Formula & Symmetry & Theory & Near-Fermi-level density of states (DOS, window half-width ≈ 0.2 eV) [states/eV per atom] \\
\hline
Ga$_2$HgAu & Cmcm & r²SCAN & 0.333 \\